{"compound": "HfCoAl", "space_group": "P31m, no. 157", "system": "neutral Co vacancy (V_Co) (6-fold site), 27-site supercell, all Δμ = 0 relative to the elemental phases", "method": "r2SCAN+rVV10", "defect formation enthalpy ΔHf [eV]": 0.67}
{"compound": "Ir3Al4", "space_group": "R-3m, no. 166", "system": "neutral Al vacancy (V_Al) (11-fold site), 28-atom cell, Al-rich growth conditions", "method": "DFT-PBEsol", "defect formation enthalpy ΔHf [eV]": 3.83}
{"compound": "Pt4S2Se5Te", "space_group": "P3m1, no. 156", "system": "neutral Se vacancy (V_Se) (site 2 of 5), 36-site supercell, all Δμ = 0 relative to the elemental phases", "method": "r2SCAN+D3(BJ)", "defect formation enthalpy ΔHf [eV]": 2.07}
{"compound": "Cd4Zn3S6Se", "space_group": "R3m, no. 160", "system": "neutral Cd self-interstitial (Cd_i), 42-site supercell, all Δμ = 0 relative to the elemental phases", "method": "DFT (r2SCAN)", "defect formation enthalpy ΔHf [eV]": 2.39}
{"compound": "Hf5IrNi2", "space_group": "Fmmm, no. 69", "system": "neutral interstitial B atom (B_i), 32-site supercell, all Δμ = 0 relative to the elemental phases", "method": "DFT-PBEsol", "defect formation enthalpy ΔHf [eV]": 0.25}
{"compound": "K2Pb2AsSb", "space_group": "P3m1, no. 156", "system": "neutral Sb vacancy (V_Sb), 24-site supercell, all Δμ = 0 relative to the elemental phases", "method": "MACE-MPA-0 (machine-learned potential)", "defect formation enthalpy ΔHf [eV]": 1.18}
{"compound": "FeRh4AuGa2", "space_group": "P4/mmm", "system": "neutral Rh-on-Ga antisite (next to 4 Fe and 8 Rh), 32-atom cell, from the pure elements", "method": "r2SCAN-L", "remark": "doubtful: it includes the strain energy of another functional's geometry", "defect formation enthalpy ΔHf [eV]": 2.11}
{"compound": "ordered BaIn0.5Ga1.5", "space_group": "Fmmm, no. 69", "system": "neutral Ga vacancy (V_Ga) (site 2 of 2), 24-site supercell, all Δμ = 0 relative to the elemental phases", "method": "r2SCAN+D3(BJ)", "defect formation enthalpy ΔHf [eV]": 1.73}
{"compound": "Hf4S3Se3Te2", "space_group": "P1", "system": "neutral S vacancy (site 3 of 3), 24-atom cell, from the pure elements", "method": "r2SCAN+D3(BJ)", "defect formation enthalpy ΔHf [eV]": 4.83}
{"compound": "ordered W0.5Mo0.5Se2", "space_group": "R3m, no. 160", "system": "neutral Mo vacancy (V_Mo), 24-site supercell, all Δμ = 0 relative to the elemental phases", "method": "hybrid DFT (HSE06)", "remark": "doubtful: it includes the strain energy of another functional's geometry", "defect formation enthalpy ΔHf [eV]": 6.21}
{"compound": "LaPt3Sb", "space_group": "I4mm", "system": "neutral Sb interstitial, 25-atom cell, from the pure elements", "method": "optPBE-vdW", "remark": "doubtful: it includes the strain energy of another functional's geometry", "defect formation enthalpy ΔHf [eV]": 1.90}
{"compound": "Yb3Pt4", "space_group": "R-3, no. 148", "system": "neutral Pt vacancy (V_Pt) (site 2 of 3), 28-atom cell, Yb-rich growth conditions", "method": "DFT-PBEsol", "defect formation enthalpy ΔHf [eV]": -0.40}
{"compound": "MoOBr4", "space_group": "I4, no. 79", "system": "neutral Br vacancy (V_Br), 30-site supercell, all Δμ = 0 relative to the elemental phases", "method": "rVV10", "defect formation enthalpy ΔHf [eV]": 1.42}
{"compound": "TlPdF3", "space_group": "Pm-3m, no. 221", "system": "neutral Tl vacancy (V_Tl), 40-site supercell, all Δμ = 0 relative to the elemental phases", "method": "WC", "remark": "doubtful: it includes the strain energy of another functional's geometry", "defect formation enthalpy ΔHf [eV]": 1.86}
{"compound": "ordered Ga0.75Al0.25Sb", "space_group": "Pm, no. 6", "system": "neutral Sb vacancy (V_Sb) (site 4 of 4), 32-site supercell, all Δμ = 0 relative to the elemental phases", "method": "DFT-PBEsol", "defect formation enthalpy ΔHf [eV]": 2.95}
{"compound": "AuCu2GaS4", "space_group": "I-42m, no. 121", "system": "neutral S self-interstitial (S_i), 32-site supercell, all Δμ = 0 relative to the elemental phases", "method": "MS1", "remark": "doubtful: it includes the strain energy of another functional's geometry", "defect formation enthalpy ΔHf [eV]": 1.42}
{"compound": "Cd2Zn2S3Se", "space_group": "Amm2", "system": "neutral Se-on-S antisite (site 1 of 2), 32-atom cell, from the pure elements", "method": "DFT-PBEsol", "defect formation enthalpy ΔHf [eV]": 0.26}
{"compound": "PdRhSe3", "space_group": "R-3, no. 148", "system": "neutral Rh vacancy (V_Rh), 30-site supercell, all Δμ = 0 relative to the elemental phases", "method": "r2SCAN+D3(BJ)-ATM", "defect formation enthalpy ΔHf [eV]": 1.65}
{"compound": "Mg4YCu2", "space_group": "R-3m", "system": "neutral Y-on-Mg antisite (4-fold site), 28-atom cell, from the pure elements", "method": "DFT (r2SCAN)", "defect formation enthalpy ΔHf [eV]": 0.60}
{"compound": "Mg2Zn3Se3Te2", "space_group": "Cm, no. 8", "system": "neutral antisite Te on the Se sublattice (Te_Se) (site 3 of 3), 30-site supercell, all Δμ = 0 relative to the elemental phases", "method": "MACE-MPA-0 (machine-learned potential)", "defect formation enthalpy ΔHf [eV]": 0.79}
{"compound": "ordered CuI0.75Cl0.25", "space_group": "P-43m, no. 215", "system": "neutral I vacancy (V_I), 32-site supercell, all Δμ = 0 relative to the elemental phases", "method": "DFT-PBEsol", "defect formation enthalpy ΔHf [eV]": 2.16}
{"compound": "Ga3Al4N7", "space_group": "C2/m, no. 12", "system": "neutral Al vacancy (V_Al) (site 2 of 2), 42-site supercell, all Δμ = 0 relative to the elemental phases", "method": "BEEF-vdW", "remark": "doubtful: it includes the strain energy of another functional's geometry", "defect formation enthalpy ΔHf [eV]": 6.66}
{"compound": "TiNb2WC2", "space_group": "Pm, no. 6", "system": "neutral C vacancy (V_C) (next to 2 Nb, 1 Ti and 3 W), 24-site supercell, all Δμ = 0 relative to the elemental phases", "method": "BEEF-vdW", "remark": "doubtful: it includes the strain energy of another functional's geometry", "defect formation enthalpy ΔHf [eV]": 2.40}
{"compound": "LaTi2Ir2", "space_group": "I4/mmm", "system": "neutral Ir vacancy, 25-atom cell, from the pure elements", "method": "r2SCAN+SOC", "remark": "doubtful: it includes the strain energy of another functional's geometry", "defect formation enthalpy ΔHf [eV]": 4.10}